aluminum nitride (AlN), Ti_Al-Zr_Al pair, charge -1, spin 1/2, about Cs symmetry; DD-PBE0 on HSE06 geometries (remark: the ground state is unsure); total spin-up minus spin-down population of the Al atoms 0.21 electrons; total spin-up minus spin-down population of the N atoms 0.26 electrons; total spin-up minus spin-down population of the Ti atoms 0.11 electrons; total spin-up minus spin-down population of the Zr atoms 0.42 electrons